Calculated properties

monoclinic Rb2KInBr4 in P2/m by r2SCAN => shortest bond length from In to its first coordination sphere 3.344 Å, distance from indium to the furthest atom in its first coordination sphere 3.351 Å
monoclinic MgCu2In2S5 in Cm by r2SCAN => shortest bond length from In to its first coordination sphere 2.451 Å, distance from indium to the furthest atom in its first coordination sphere 2.520 Å